Computed values

We ran DFT-r2SCAN on Sn2Te5(010) (C2/m) (8.6 Å thin film) and found that its CBM depth below vacuum is 4.1 eV.
When Mg3RhAg2 (P4/mmm) is calculated with DFT-PBEsol, the elastic constant C33 is 98.52 GPa, the elastic constant C44 is 61.91 GPa, the ν_H is 0.287, the aggregate compressional wave velocity V_P is 4.649 km s⁻¹, the transverse elastic wave velocity in the polycrystal is 2.540 km s⁻¹ and the Debye temperature derived from elastic moduli is 330.3 K.
We ran rMS-RPBEl on a thin (0001)-oriented layer of YbAl2Ge2 (approximately 14 Å thick) (remark: doubtful) and found that its density of electronic states g(E) within roughly 0.2 eV on either side of the Fermi level is 0.096 states/eV per atom.
When a neutral As antisite on the P site (As_P) (site 3 of 6) in In4Al3P6As (P1) (simulation box of 28 atoms) is calculated with SCAN, the computed maximum bandgap in the neighbourhood of the Fermi energy is 1.563 eV and the computed gap between the highest occupied and lowest unoccupied levels is 1.563 eV.
When Sc6SiS5 (C2/m) is calculated with DFT-PBEsol, the E_f is -1.8 eV atom⁻¹.
When a substitutional Ge impurity at the Ga site (Ge_Ga) in KGaPo2 (I4/mcm) (1 out of 8) is calculated with DFT-r2SCAN (remark: doubtful), the net spin magnetisation per cell is 0.500 Bohr magnetons and the maximum atom-resolved spin moment is 0.043 Bohr magnetons.
When RhCo (P2/m) is calculated with DFT-PBEsol, the E_f is 0.1 eV atom⁻¹.
When HoOH(110) (F-43m) (3.7 Å thin film) is calculated with DFT-PBEsol, the E_surf is 0.9 J m-2.
When a (100) film of BaSrAu4 (about 7 Å thick ({11-20} on the underlying hexagonal axes)) is calculated with DFT-r2SCAN, the density of electronic states g(E) within roughly 0.2 eV on either side of the Fermi level is 0.269 states/eV per atom.
We ran TM on marcasite-type ruthenium dinitride(100) (6.1 Å thin film) (remark: doubtful: it includes the strain energy of another functional's geometry) and found that its E_surf is 2.9 J m-2.
We ran DFT (LDA) on B substituting for Si (site 6 of 11) in SnSi11 (Pm) (1 in 22) (remark: doubtful: it includes the strain energy of another functional's geometry) and found that its ΔE_sub is 0.8 eV.
When a neutral P antisite on the In site (P_In) (site 3 of 5) in In5AlP3Sb3 (Cm) (pure-element reservoirs, 36-atom supercell) is calculated with DFT-PBEsol, the formation enthalpy is 1.7 eV.